DFT results

Formula	Symmetry	Case	Functional	Remark	Result
KNaLa<sub>14</sub>Ge<sub>7</sub>Te<sub>8</sub>	#160	-	r2SCAN meta-GGA	-	formation energy -1.44 eV per atom
Ti<sub>7</sub>Pt<sub>8</sub>ZnSi<sub>8</sub>	#216	-	r2SCAN meta-GGA	-	density 8.98 g/cm³; energy above competing phases 64 meV/atom; cohesive energy 5.81 eV/atom; states at Fermi level 0.62 per eV per atom
Ba<sub>6</sub>NiBi<sub>2</sub>	#38	-	r2SCAN meta-GGA	-	density 5.63 g/cm³; energy above competing phases 122 meV/atom; cohesive energy 2.94 eV/atom; states at Fermi level 0.25 per eV per atom
CuMg(OH)<sub>4</sub>	#14	(101) surface	r2SCAN+U+rVV10	perhaps lowered by a distortion	surface energy 0.57 J/m²
Si5O(AsO4)6	R-3	-	r2SCAN meta-GGA	-	electronic permittivity by r2SCAN 2.70
KCuTe	#194	-	HSE06 hybrid DFT	-	net magnetic moment 0.00 μB per atom
Zn<sub>8</sub>Ga<sub>4</sub>TaSb<sub>3</sub>N<sub>16</sub>	#1	(1-10) surface	r2SCAN meta-GGA	-	surface energy 1.45 J/m²
CsRb<sub>2</sub>VSe<sub>3</sub>S	#62	-	G0W0 with spin-orbit coupling	-	calculated band gap 2.94 eV